Calculated properties

Formula  Space group  Case  Theory  Bond distance r_Ag–Sn (bond with the largest elongation, shear strain 0%) [Å]  Bond distance r_Ag–Sn (bond with the largest elongation, shear strain 1.4%) [Å]  Bond distance r_Ag–Sn (bond with the largest elongation, shear strain 3.5%) [Å]  Bond distance r_Ag–Sn (bond with the largest elongation, shear strain 7%) [Å]  Bond distance r_Ag–Sn (bond with the largest elongation, shear strain 8.8%) [Å]  Bond distance r_Ag–Sn (bond with the largest elongation, shear strain 9.6%) [Å]
Ag3Sn  Pmmn  Strukturbericht D0_a, b < c < a setting, shearing along [001] on (010), other stresses held at zero  DFT (r2SCAN)  2.994  3.016  3.063  3.144  3.187  3.214